Simulation summary

According to TPSS, Sr₂AuSb [Amm2] has a total energy with respect to the Fm-3m structure of 55.52 meV atom⁻¹.